Computed values

r2SCAN+rVV10 run on In2Ag2Te3S (C2) finished: bulk modulus B = 45 GPa